Calculated properties

| Compound | Space group | System | Method | Remark | Result |
|---|---|---|---|---|---|
| IrAl | Pm-3m | randomly placed interstitial N atoms, 6.1 per 100 lattice sites, begun on the site that a learned potential chose, atoms at rest, averaged over directions | PBEsol + Kubo-Greenwood | not checked against measurements; spin-orbit coupling, which is left out, would probably raise it; the interstitials may not be on their most stable site; another site could change it twofold or more; many interstitials left their starting site | residual resistivity 118 μΩ cm; residual resistivity per defect concentration 19 μΩ cm per % of sites |
| A-lanthana | - | substitutional Hf impurity at the La site paired with a substitutional N impurity at the O site, charge 0, at a 4-fold site of O, C3v symmetry, local vibrational mode: the 2nd highest of 3, mainly a stretch of Hf-N | DFT-r2SCAN | - | share of the mode's kinetic energy (on an O 2.80 Å from the defect's N, the higher in share of 2 such) 0.24; share of the mode's kinetic energy (on an O 2.81 Å from the defect's N) 0.18; share of the mode's kinetic energy (on the defect's N) 0.17; share of the mode's kinetic energy (on an O 2.80 Å from the defect's N, the lower in share of 2 such) 0.17 |
| CuBe | Pm-3m | pure shear stress on the (110) plane in the [001] direction | DFT-r2SCAN | past the first instability in r2SCAN | lowest phonon frequency (over a small supercell's wavevectors without the translations, negative if imaginary, at 14% shear strain) -1.43 THz; lowest phonon frequency (over a small supercell's wavevectors without the translations, negative if imaginary, at 21% shear strain) -4.32 THz |
| wurtzite AlN | P63mc | Ga on Al's site next to interstitial N, charge -3 | DFT-r2SCAN | - | Bader charge of Al (one atom 3.1 Å from the defect's centre) 2.40 e; Bader charge of N (mean over 4 atoms 3.5 Å from the defect's centre) -2.41 e; Bader charge of Al (one atom 4.4 Å from the defect's centre) 2.41 e |
| Mg3CdTe4 | P-43m | interstitial Pd, an ordered alloy | DD-RSH-CAM | a lower state may be missing; this method missed its lab check on levels | zero phonon line (electron capture at charge +1) 2.52 eV; relaxation energy (electron capture at charge +1) 0.30 eV; mean phonon energy (electron capture at charge +1) 25 meV; lower bound on the Huang Rhys factor (electron capture at charge +1) 11.8; classical barrier to nonradiative capture (electron capture at charge +1) 4.16 eV; emission peak if radiative (electron capture at charge +1) 2.22 eV |
| alpha-As2Te3 | C2/m | Li on As's site, on the 4i site with 3 Te neighbours at a mean 2.67 Å | DD-RSH-CAM | a further charge may be stable; this method missed its lab check | highest stable charge 0.00 e; lowest stable charge -2 e |
| vacancy on an O site with F incorporated, near the interface of Al2O3 on InP(001) with In termination | - | 0.1 Å into the amorphous Al2O3 from interface 1, the upper cation-terminated (001) face of InP against Al2O3 | HISS | one site in one model; one charge is only metastable; includes a wider rearrangement of the stack; the same calculation in HSE06 missed its lab check | transition level above valence band of InP (+1/0) 2.00 eV; transition level above valence band of InP (0/-1) 2.12 eV |
| clean In0.5Ga0.5As(110) | - | O atom (bonded to H and C; donating an H bond to O) of intact adsorbed hexafluoroacetylacetone (enol), at a coverage of 0.69/nm² | HSE06 ΔSCF on r2SCAN+rVV10 geometries | its lab check passed, but had no case like this; the alloy is an ordered stand-in | core-level O 1s binding energy (from the vacuum level of the adsorbate-free surface, calibrated to one measured line) 537.28 eV |
| hydroxylated α-Al2O3(0001) termination with 15.3 μ-OH/nm² | - | W atom (in F4W; bonded to 4 F, and to 3 O of the surface) of the adsorbed product of the step O-H* + O-WF5* → (O)2WF4* + HF (earlier: WF6 binds at O-H and loses F as HF), at a coverage of 0.73/nm² | r2SCAN ΔSCF on r2SCAN+rVV10 geometries | not checked against measurements; the product may have lower forms; less sure, as electrons probably drifted into a level that the hole pulls down; less sure for a transition metal in a compound | core-level W 4f7/2 binding-energy shift (relative to W bonded to 6 F in gaseous WF6) -5.18 eV; final-state (screening) part of the W 4f7/2 shift (relative to W bonded to 6 F in gaseous WF6) -1.95 eV |
| a regular Hf atom (as a self-trapping site) near the interface of amorphous HfO2 on amorphous In3GaZn2O8 | - | 4.0 Å into the amorphous HfO2 from interface 2, at a site bonded to 5 O | HISS | one site in one model; shallow levels aren't counted | stable charge across the gap of amorphous In3GaZn2O8 0.00 e |
| single iridium adatom at the B-type step edge, with its triangular microfacet, on magnesium (0001) | - | - | r2SCAN+rVV10 | the adatom is metastable, as it's lower once it enters or rearranges the surface | energy at the step's foot relative to the terrace -1.523 eV |
| gas-phase protolysis TaH3Cp2 + CH3OH → TaH2(CH3O)Cp2 + H2 | - | - | ωB97M-V//ωB97X-D3(BJ) | this method missed its lab check on transition metals' reaction enthalpies | reaction enthalpy at 298 K -18.3 kJ/mol; Gibbs energy of reaction at 100 °C and 1 bar -4.0 kJ/mol; Gibbs energy of reaction at 200 °C and 1 bar -0.3 kJ/mol; Gibbs energy of reaction at 300 °C and 1 bar 3.2 kJ/mol; Gibbs energy of reaction at 400 °C and 1 bar 6.5 kJ/mol |